DFT results

Formula  Space group  Case  Functional  Remark  Result
MnRhNiAl  Pmmm  -  GGA-PBEsol  -  density of states N(E) averaged over approximately E_F ± 0.2 eV 0.390 states/eV per atom; average electron speed at the Fermi level 4.593 10⁵ m/s; electron spin polarization in an energy window around E_F 9.48 %; largest local spin magnetic moment μ_spin 3.475 μB; magnetocrystalline anisotropy energy (positive for an easy axis) -0.092 meV/atom; volumetric magnetocrystalline anisotropy K_mc (positive for easy axis, negative for easy plane) -1.165 MJ/m³
CoNi2Sn  P4/mmm  -  PBEsol+SOC  -  density of states N(E) averaged over approximately E_F ± 0.2 eV 1.021 states/eV per atom; largest local spin magnetic moment μ_spin 0.770 μB; largest orbital moment magnitude on any atom 0.062 μB
La2Ag3Pd  Pmm2  on the lattice of La2Ag3Ni  GGA-PBEsol  -  density of states N(E) averaged over approximately E_F ± 0.2 eV 0.727 states/eV per atom
In4AlN3As2  Cm  -2% uniaxial strain along [010]  LDA  -  density of states N(E) averaged over approximately E_F ± 0.2 eV 0.104 states/eV per atom
Y3GaO  Pm-3m  -  TM  -  density of states N(E) averaged over approximately E_F ± 0.2 eV 0.551 states/eV per atom
Sr2PdLiAs2  P-6m2  +1% uniaxial strain along [010]  OFR2  -  density of states N(E) averaged over approximately E_F ± 0.2 eV 0.537 states/eV per atom
Nb4Ga3  P6/mmm  +1% uniaxial strain along [1-100], other dimensions held  AM05  -  density of states N(E) averaged over approximately E_F ± 0.2 eV 0.857 states/eV per atom
Ni3Sn-type Ni3In  -  at 4 GPa  HSE06  -  density of states N(E) averaged over approximately E_F ± 0.2 eV 0.366 states/eV per atom; electron spin polarization in an energy window around E_F -30.35 %; largest local spin magnetic moment μ_spin 0.650 μB
Ti2HfMoC4  C2/m  +1.5% biaxial strain in the (001) plane  HSE06  -  density of states N(E) averaged over approximately E_F ± 0.2 eV 0.270 states/eV per atom; strain energy 9.352 meV/atom; half-trace of the in-plane stress tensor (compression negative) 9.132 GPa
TiZrTaSe6  P3m1  +1.5% biaxial strain in the (0001) plane  HSE06  -  density of states N(E) averaged over approximately E_F ± 0.2 eV 0.309 states/eV per atom
Y6NiGe2  P-62m  +2% biaxial strain in the (10-10) plane, other dimensions held  GGA-PBEsol  -  density of states N(E) averaged over approximately E_F ± 0.2 eV 1.444 states/eV per atom; strain energy 8.305 meV/atom; half-trace of the in-plane stress tensor (compression negative) 2.630 GPa
Ba3BiAs4  Immm  +2.25% uniaxial strain along [001]  HSE06  doubtful  density of states N(E) averaged over approximately E_F ± 0.2 eV 0.201 states/eV per atom
ScHfIn  P4/nmm  -  WC  -  density of states N(E) averaged over approximately E_F ± 0.2 eV 0.890 states/eV per atom
Ta5W4Ni  P4/mmm  -  LDA (VWN)  -  density of states N(E) averaged over approximately E_F ± 0.2 eV 0.848 states/eV per atom
TiNiGeSi  Pmn21  -  GGA-PBEsol  -  density of states N(E) averaged over approximately E_F ± 0.2 eV 0.324 states/eV per atom
Pd7Tl  Fm-3m  -  r²SCAN  -  density of states N(E) averaged over approximately E_F ± 0.2 eV 1.349 states/eV per atom
ordered Hf0.5Zr0.5Fe2  F-43m  -  LDA  -  density of states N(E) averaged over approximately E_F ± 0.2 eV 1.329 states/eV per atom; electron spin polarization in an energy window around E_F -28.59 %; largest local spin magnetic moment μ_spin 0.871 μB
CuNi2AuIn2  Cmmm  +3% uniaxial strain along [001], other dimensions held  r²SCAN  -  density of states N(E) averaged over approximately E_F ± 0.2 eV 0.593 states/eV per atom; strain energy 8.259 meV/atom; longitudinal stress in uniaxial tension (+) or compression (−) 5.266 GPa
Zr2Ir3CuSi4  P-4m2  +3% biaxial strain in the (001) plane, other dimensions held  r²SCAN  -  density of states N(E) averaged over approximately E_F ± 0.2 eV 0.418 states/eV per atom; strain energy 32.25 meV/atom; half-trace of the in-plane stress tensor (compression negative) 10.41 GPa
TaSn2S2Se4  Cm  -  vdW-DF3-opt1  -  density of states N(E) averaged over approximately E_F ± 0.2 eV 0.222 states/eV per atom
Ti2Cu3  I4/mmm  -  r²SCAN  -  density of states N(E) averaged over approximately E_F ± 0.2 eV 0.538 states/eV per atom; electron spin polarization in an energy window around E_F -18.07 %; largest local spin magnetic moment μ_spin 0.484 μB
Pd3NiCu2  P4/mmm  -  PBEsol+SOC  -  density of states N(E) averaged over approximately E_F ± 0.2 eV 0.869 states/eV per atom; largest local spin magnetic moment μ_spin 0.836 μB; largest orbital moment magnitude on any atom 0.096 μB
Ag4Ir5  I4/mmm  on the lattice of Ag4Cu5  GGA-PBEsol  -  density of states N(E) averaged over approximately E_F ± 0.2 eV 0.729 states/eV per atom
TiAl3N4  Pm-3m  -  r²SCAN  -  density of states N(E) averaged over approximately E_F ± 0.2 eV 0.168 states/eV per atom